First-principles data

Task: estimate the SevenNet-0 (machine-learned potential) result for CoPt₂NiV₄ (Pm).
Answer: volume 13.2 Å³ per atom

Task: estimate the DFT (PBEsol) result for Cd4S2SeTe (Cm).
Answer: volume 27.8 Å³ per atom